## C1 Ti3 [P-3m1]
PBEsol results
E_form: -0.47 eV per atom

## Sb1 Se6 Si2 Tl1 [C2/c]
r2SCAN+rVV10 results
E_form: -0.40 eV per atom

## Rh3 Sb1 Te2 [P6_3/mmc]
r2SCAN+rVV10 results
E_form: -0.23 eV per atom

## As4 Hg1 Si2 Zn1 [I-4]
r²SCAN results
E_form: -0.15 eV per atom

## C1 Mg1 Nb2 O2 [P-3m1]
r²SCAN results
E_form: -1.84 eV per atom

## B1 H1 Si1 Sr1 [P3m1]
r²SCAN results
E_form: -0.29 eV per atom

## K8Sr8PbSn7HCl38F [P1]
r2SCAN+rVV10 results
E_form: -2.14 eV per atom

## Ga7 O48 Pd2 Sc23 [P1]
HSE06 results
E_form: -3.11 eV per atom

## In1 Li13 Nb14 O28 [P3]
r²SCAN results
E_form: -2.44 eV per atom

## rock-salt BaO [Fm-3m]
r2SCAN+rVV10 results
E_form: -2.83 eV per atom
experiment: formation enthalpy = -558.1 kJ/mol (cubic, 293 K)

## Ta17 Ti8 W7 [Fm-3m]
r²SCAN results
E_form: 0.01 eV per atom

## Bi8 Cu7 O8 Ru1 Se8 [P-4m2]
r²SCAN results
E_form: -0.66 eV per atom